Computed values

LDA run on Bi1 Nb3 [#223] finished: N(E) within ~0.4 eV of E_F = 0.704 states/eV per atom
TM run on Fe2 N1 Sc1 W1 [#123] finished: N(E) within ~0.4 eV of E_F = 0.661 states/eV per atom, highest spin magnetic moment among all atomic sites = 1.898 μ_B